First-principles data

crystal; system; theory; remark; E_bind vs. free atom (> 0 if bound) [eV]
single Re adatom on a free monolayer of MoS2, with one top S in 16 missing; without surface reaction; r2SCAN+rVV10; this method missed its lab check; 4.72
Fe_1 on monolayer MoSe2; without surface reaction; HSE06+D3(BJ)//r2SCAN+rVV10; the same calculation in r2SCAN+rVV10 missed its lab check; 0.88
a single Fe adatom on bare AlN(10-10); unreacted with the surface; rev-vdW-DF2; the same calculation in r2SCAN+rVV10 missed its lab check; 2.54
a single Re adatom on 4H-SiC(0001), with one H on each top Si atom; including any reaction with the surface; HSE06+D3(BJ)//r2SCAN+rVV10; "the same calculation in r2SCAN+rVV10 missed its lab check; it reacts with the surface, and a lower structure may well be missing"; 2.92
single Mg adatom on β-Si3N4(10-10) with 4.5 NH2 and 4.5 NH per nm²; without surface reaction; HSE06+D3(BJ)//r2SCAN+rVV10; the same calculation in r2SCAN+rVV10 missed its lab check; 0.51
single Fe adatom on the Ir(111) surface; without surface reaction; RPBE; the same calculation in r2SCAN+rVV10 missed its lab check; 3.78
lone Nb ad-atom directly on InP(110), with no layer in between; not restricted to non-reactive adsorption; r2SCAN+rVV10; "this method missed its lab check; may include a change of the surface itself; an atom lies within the surface; it reacts with the surface, and a lower structure may well be missing"; 5.67
single Co adatom on α-cristobalite SiO2(101) with 4.9 single silanols per nm²; without surface reaction; HSE06+D3(BJ)//r2SCAN+rVV10; the same calculation in r2SCAN+rVV10 missed its lab check; 0.59